A Cr-for-Sn substitution in rutile SnO2 (charge +1, spin 1/2, about D2h symmetry, nucleus: Sn with 6 O at 2.05 to 2.14 Å, 3.72 Å from the atom with the most spin, mean of 4 alike) was studied in r2SCAN on HSE06 geometries (remark: the ground state is unsure; the isotropic part lacks core polarization), where its a_iso(¹¹⁹Sn) equals -77.1 MHz and its A_dip(¹¹⁹Sn) (A∥ = A_iso + 2A_dip) equals -3.30 MHz.